r2SCAN meta-GGA predicts that Ptᵢ in 4H-SiC (4H phase, in the -2 charge state) (remark: such values missed their lab check; the frozen core may make Si's shifts 10 to 20% too large) has a Si 2p initial-state CLS (binding-energy scale, perfect-crystal reference) of one atom at a distance of 3.4 Å from the defect centre of -1.09 eV and a Si 2p initial-state CLS (binding-energy scale, perfect-crystal reference) of one atom at a distance of 3.5 Å from the defect centre of -1.06 eV.